{"compound": "PtIrLa2", "space_group": "No. 164", "method": "r²SCAN", "energy to give off solid La [eV per La atom]": 0.92}
{"compound": "AuIr2La3", "space_group": "No. 167", "method": "r²SCAN", "remark": "the crystal is unstable", "energy to give off solid La [eV per La atom]": 0.66}